RPBE//rev-vdW-DF2 predicts that CCO adsorbed on the Rh(211) surface (remark: the same calculation in rev-vdW-DF2 missed its lab check) has a formation energy taking CH$_{4}$(g), H$_{2}$O(g) and H$_{2}$(g) as reference states of 3.30 eV.
rev-vdW-DF2 gives PFO adsorbed on the Mo(110) surface (remark: this method missed its lab check) a formation energy with H$_{2}$O(g), PH$_{3}$(g), HF(g) and H$_{2}$(g) as reference species of -3.04 eV.